Simulation summary

Within r2SCAN with HSE06 band edges, the La self-interstitial in beta-La$_2$WO$_6$ (space group No. 19) (in the growth environment that most promotes this defect) is found to have a defect formation enthalpy with the Fermi energy at midgap of -0.11 eV.

Within HSE06, C substituting for N in InGa$_2$N$_3$ (space group No. 36) (at (0, 0.19, 0.59), Wyckoff 4a) (remark: further charges may be stable) is found to have a charge-state transition level (0/−1) referenced to the VBM of 0.87 eV and a charge-state transition level (0/−1) under the CBM of 1.29 eV.